Q: What does r²SCAN+D3(BJ) give for Ti3PtSe8 (P-3m1)?
A: The D_calc is 6.135 g/cc, the mean nearest-neighbour distance is 2.540 Å, the length of lattice vector a is 3.588 Å, the lattice constant c is 23.55 Å and the average distance from the Ti site to its 6 nearest neighbors is 2.558 Å.

Task: estimate the r²SCAN result for Ba₂SSe (R3m, no. 160).
Answer: D_calc 4.605 g/cc, mean nearest-neighbour distance 3.237 Å, length of lattice vector a 4.516 Å, lattice constant c 23.62 Å and average distance from the Ba site to its 6 nearest neighbors 3.268 Å